Formula, Space group, Case, Functional, Average volume per atom [Å3/atom]
HfCl3, C2/m, -, rev-vdW-DF2, 24
InGaS2, P-6m2, +3% uniaxial strain along [0001], SevenNet-l3i5+D3(BJ) (machine-learned potential), 25